{"compound": "Na₂SiSeO₆", "space_group": "R3", "system": "under biaxial strain of +2.25% in the (11-20) plane, other dimensions fixed", "method": "GW (G₀W₀@r2SCAN)", "calculated direct band gap [eV]": 5.847}
{"compound": "KAg₂PSe₄", "space_group": "I-42m", "method": "r2SCAN", "calculated direct band gap [eV]": 1.214}
{"compound": "SnGe", "space_group": "P-3m1", "system": "at 4 GPa", "method": "PBEsol", "product of resistivity and electron mean free path in the ab plane [10⁻¹⁶ Ω m²]": 31.49, "c-axis resistivity–mean free path product [10⁻¹⁶ Ω m²]": 54.39}
{"compound": "AgAlSe₂", "space_group": "P4₂/m", "method": "PET-OMAD-S (machine-learned potential)", "enthalpy of formation [eV atom⁻¹]": -0.5}
{"compound": "Sr6Te3S2Se", "space_group": "C2", "method": "PBEsol", "static dielectric constant κ": 13}
{"compound": "MoV₃C₄", "space_group": "Pmm2", "method": "PBEsol", "bulk modulus B0 [GPa]": 227}
{"compound": "In₄Sb₃Bi", "space_group": "P-43m", "method": "r2SCAN", "minimum optical phonon frequency ω_min at the Γ point (imaginary modes negative) [cm^-1]": 33.70}
{"compound": "AgTaNb₂W₄", "space_group": "C2/m", "method": "r2SCAN", "λep": 0.585, "electronic mean free path at T = 300 K [nm]": 4.637}
{"compound": "LaFeF₆", "space_group": "Fm-3m", "system": "(110) in-plane biaxial strain of +0.8%", "method": "CAM-B3LYP", "average volume per atom [Å3/atom]": 20}
{"compound": "BaNaMg₂In₂", "space_group": "P-3m1", "system": "cell parameters taken from BaCaMg₂In₂", "method": "PBEsol", "basal-plane ρe-ph at 300 K [μΩ-cm]": 42.02, "e-ph resistivity at 300 K (I ∥ c) [μΩ-cm]": 98.53, "λep": 0.624, "electronic mean free path at T = 300 K [nm]": 3.955}
{"compound": "Pd3PtGe4", "space_group": "Pm", "method": "PBEsol", "isotropic aggregate VP [km s⁻¹]": 4.651, "transverse acoustic velocity vT in polycrystalline form [km s⁻¹]": 2.346, "Debye temperature (elastic) [K]": 311.3}
{"compound": "GaAl3N2P2", "space_group": "Pm", "system": "+1.5% uniaxial strain along [001]", "method": "r2SCAN", "average volume per atom [Å3/atom]": 15}
{"compound": "Ge₄STe₃", "space_group": "R-3m", "method": "LDA", "GH [GPa]": 47.56, "Hill Young's modulus EH [GPa]": 113.3, "elastic tensor component C11 [GPa]": 120.5, "elastic tensor component C12 [GPa]": 26.09, "elastic tensor component C13 [GPa]": 39.24, "elastic tensor component C33 [GPa]": 100.3}
{"compound": "Ge2Bi2Se5", "space_group": "R3m", "method": "LDA", "enthalpy of formation [eV atom⁻¹]": -0.3}
{"compound": "Mg₄SSe₃", "space_group": "Pm-3m", "system": "+0.8% axial strain in the [110] direction", "method": "r2SCAN", "remark": "without LO-TO splitting", "highest-frequency Γ mode without LO–TO splitting [cm^-1]": 241}
{"compound": "MgTi₂Zn", "space_group": "P4mm", "method": "MACE-MPA-0 (machine-learned potential)", "remark": "doubtful: it relaxed to a cell whose proportions differ from the given one's by over 8%", "average volume per atom [Å3/atom]": 18}